Computed values

Q: What does revPBE give for Cl on the O site (next to 4 La) in lanthanum zirconate (space group Fd3̄m) (on 1 of 28 sublattice sites)?
A: The computed widest gap near the Fermi level is 3.459 eV and the computed gap between filled and empty levels is 0.404 eV.

Q: What does vdW-DF-cx give for 1T-titanium(IV) sulfide ((0001) biaxial strain, ε∥ = +1.5%)?
A: The density of states within about 0.4 eV of the Fermi level is 0.203 states/eV per atom.